Simulation summary

1. rhombohedral La2SbTe (space group R-3m): r2SCAN+rVV10 Sb 5p-band center vs. E_F (occupied states) -2.45 eV, number of electrons in occupied 5s states per Te atom 1.6, Te 5s-band center vs. E_F (occupied states) -12.09 eV, number of electrons in occupied 5p states per Te atom 4.4, Te 5p-band center vs. E_F (occupied states) -3.86 eV
2. Ba2MgMoO6 (space group Fm-3m): DFT (r2SCAN) mean atoms-in-molecules (AIM) charge on Ba 1.60 e, mean atoms-in-molecules (AIM) charge on Mg 1.77 e, mean atoms-in-molecules (AIM) charge on Mo 2.84 e, mean atoms-in-molecules (AIM) charge on O -1.30 e